First-principles data

elpasolite LaLiCs2Cl6, under +1.5% shear between [001] and [110] | GGA-PBEsol (remark: without LO-TO splitting) | highest phonon wavenumber at q = 0 (without LO–TO splitting) 275 1/cm
rhombohedral Cd2SSe (R3m), -1% isotropic strain within the (0001) plane | SevenNet-l3i5+D3(BJ) (machine-learned potential) (remark: without LO-TO splitting) | highest phonon wavenumber at q = 0 (without LO–TO splitting) 262 1/cm